Calculated properties

CoNi2Cu3Al6 in Cmmm | HSE06 hybrid DFT (remark: doubtful) | formation enthalpy: -0.46 eV/atom
(110) Pd3AuZn4 surface in P4/mmm, film 10.2 angstroms in thickness | r2SCAN+SOC (remark: doubtful: it includes the strain energy of another functional's geometry) | specific surface energy: 1.32 J m-2
(110) TlPS3 surface in Immm, film 15.4 angstroms in thickness | DFT (PBEsol) | CBM depth below vacuum: 4.06 eV
Ba6Pt2PdAu in R3, Ni replacing Pt (site 1 of 2), 1 in every 6 substituted | DFT (PBEsol) | substitutional energy: 1.97 eV
(110) ZrTiCoPd surface in P4mm, film 8.3 angstroms in thickness | WC (remark: doubtful: it includes the strain energy of another functional's geometry) | specific surface energy: 1.82 J m-2
Ta6W5Mo in Immm | DFT (PBEsol) | a-axis length: 4.534 Å | lattice parameter b: 6.410 Å | lattice constant c: 13.61 Å | crystal density: 17.64 g/cm³ | average nearest-neighbor distance ⟨dNN⟩: 2.773 Å | minimum interatomic distance: 2.771 Å
(001) UB12 surface in Fm-3m, film 3.7 angstroms in thickness | DFT (PBEsol) | specific surface energy: 4.11 J m-2
InGaSe2 in P-1 | PET-OMat-S (machine-learned potential) | GH: 8.04 GPa | aggregate Young's modulus Y (VRH): 19.74 GPa | maximum zone-centre phonon frequency ω_max of the modelled cell: 266.5 cm⁻¹ | Poisson's ratio (Voigt–Reuss–Hill average): 0.228 | isotropic aggregate VP: 2.167 km/s | aggregate shear-wave velocity VS: 1.286 km/s
Cs5CuBi2 in R-3m | HISS+SOC | calculated energy gap: 0.81 eV
Pd2Co8Ni in C2/m | HSE06 hybrid DFT (remark: doubtful: the cell isn't fully relaxed) | mean atomic volume: 12.7 Å³/atom
VNi in P4/mmm, (110) surface, 8.8 Å film | r2SCAN meta-GGA | specific surface energy: 2.93 J m-2
Pt3Cu4 in C2/m | EAM (force field) (remark: without LO-TO splitting) | maximum zone-center phonon frequency (no LO-TO splitting): 241 cm⁻¹